Computed values

r2SCAN meta-GGA run on Ag2TaAsO6 [P-1] finished: volume = 14.4 Å³ per atom
r2SCAN meta-GGA run on ordered La3As0.5P1.5 [Cm] finished: volume = 32.8 Å³ per atom